Computed values

| formula | symmetry | theory | computed band-gap energy [eV] |
|---|---|---|---|
| Sr$_2$Au$_4$ZnAgAl$_4$ | C2/m | hybrid DFT (HSE06) | 0.00 |